rhombohedral RbScSe₂ (space group R3̄m) was studied in PBEsol on HSE06 bands + SOC, where its isotropic average of the electron mobility at T = 300 K equals 26.36 cm²/Vs, its basal-plane component of the electron mobility tensor at 300 K equals 29.70 cm²/Vs, its μ_e,∥c (300 K) equals 19.67 cm²/Vs, its directionally averaged hole mobility at 300 K equals 39.06 cm²/Vs, its μ_h,ab (300 K) equals 54.41 cm²/Vs and its μ_h,c (300 K) equals 8.366 cm²/Vs.
Within HSE06 hybrid DFT, tetragonal CaLiBi (space group I4/mmm) is found to have a frequency of the lowest Γ-point optical mode (negative values denote imaginary frequencies) of 49.71 cm^-1.